First-principles data

## amorphous mixed oxide of indium, gallium and zinc in the atomic proportions 1:4:1, Ga atom (bonded to 5 O at 1.88 to 2.16 Å), quenched sample no. 5, free of defects
r2SCAN with semicore states results
remark: such values missed their lab check; a learned potential made the glass
C_Q (e²qQ/h) of ⁷¹Ga: -17.3 MHz

## indium gallium oxide (amorphous, 1 In per 2 Ga), Ga atom (bonded to 4 O; 3.43 Å from the defect) at an O vacancy holding one H (charge -1; as H on metal; the missing O was bonded to 2 In and 2 Ga; nearest metals In at 1.8 Å, Ga at 2.0 Å, In at 2.1 Å, Ga at 2.5 Å and Ga at 3.7 Å)
DFT-r2SCAN results
remark: such values missed their lab check; a learned potential made the glass; metals trap two of the electrons, and in HSE06 such forms are almost never as stable as charge +1
C_Q (e²qQ/h) of ⁷¹Ga: 20.3 MHz
asymmetry ηQ of the quadrupole coupling tensor: 0.80

## gallium zinc oxide (amorphous, 2 Ga per 1 Zn), Ga atom (bonded to 4 O; 3.70 Å from the defect) at an O vacancy holding one H (charge -1; as H on metal; the missing O was bonded to 3 Ga; nearest metals Ga at 1.6 Å, Ga at 1.7 Å, Ga at 2.2 Å, Zn at 3.3 Å and Ga at 3.5 Å)
HSE06 on r2SCAN geometries results
remark: such values missed their lab check; a learned potential made the glass; metals trap two of the electrons
C_Q (e²qQ/h) of ⁷¹Ga: 20.3 MHz

## gallium zinc oxide (amorphous, 1 Ga per 1 Zn), Ga atom (bonded to 4 O at 1.80 to 1.87 Å) (the higher in coupling of 2 such), quenched sample no. 7, free of defects
LAK on r2SCAN geometries results
remark: such values missed their lab check; a learned potential made the glass
C_Q (e²qQ/h) of ⁷¹Ga: -11.9 MHz

## amorphous Ga2O3, Ga atom (bonded to 4 O; 3.45 Å from the defect) at interstitial H (charge +1; as a hydroxyl; nearest metals Ga at 2.4 Å, Ga at 2.4 Å, Ga at 2.5 Å, Ga at 2.5 Å and Ga at 2.6 Å)
HSE06 on r2SCAN geometries results
remark: such values missed their lab check; a learned potential made the glass; the sign means little, as η is near 1
C_Q (e²qQ/h) of ⁷¹Ga: 19.2 MHz

## amorphous mixed oxide of indium, gallium and zinc in the atomic proportions 3:2:1, Ga atom (bonded to 4 O at 1.87 to 1.93 Å), quenched sample no. 4, free of defects
r2SCAN with semicore states results
remark: such values missed their lab check; a learned potential made the glass
C_Q (e²qQ/h) of ⁷¹Ga: 12.9 MHz

## amorphous In-Ga oxide (In:Ga = 1:5), Ga atom (bonded to 5 O; to 4 O without the defect; 2.72 Å from the defect) at interstitial H (charge -1; as a hydroxyl; nearest metals Ga at 2.4 Å, Ga at 2.5 Å, Ga at 2.5 Å, Ga at 2.7 Å and Ga at 2.8 Å)
HSE06 on r2SCAN geometries results
remark: such values missed their lab check; a learned potential made the glass; metals trap two of the electrons, and in HSE06 such forms are almost never as stable as charge +1; the sign means little, as η is near 1
C_Q (e²qQ/h) of ⁷¹Ga: -17.2 MHz

## gallium zinc oxide (amorphous, 5 Ga per 1 Zn), Ga atom (bonded to 5 O at 1.85 to 1.99 Å) (the lower in coupling of 2 such), quenched sample no. 6, free of defects
r2SCAN with semicore states results
remark: such values missed their lab check; a learned potential made the glass
C_Q (e²qQ/h) of ⁷¹Ga: 8.9 MHz